At the DFT (PBEsol) level, ordered B-for-Si substitution (1 per 8 Si sites) in Si (space group #227) (neutral Si7B cell of symmetry P-43m) shows an average lattice parameter a referred to the host unit cell of 5.231 Å. According to r2SCAN meta-GGA, ordered Ca-for-Al substitution (1 per 8 Al sites) in Al1 N1 (space group #186) (wurtzite structure, neutral Al7CaN8 cell of symmetry Cm) has an average lattice parameter a referred to the host unit cell of 3.181 Å, a mean lattice constant b (of the host's cell) of 3.17 Å, a mean cell parameter c, normalised to the host cell of 5.100 Å, a mean cell angle β (of the host's cell) of 90.71 degrees, a mean cell angle γ (of the host's cell) of 119.88 degrees and a μ(Ca) of 0.07 μ_B. According to DFT (PBEsol), an ordered alloy with Sb on 1 of 8 As sites in GaAs (space group F-43m) (neutral Ga8As7Sb cell of symmetry F-43m) has an average lattice parameter a referred to the host unit cell of 5.721 Å.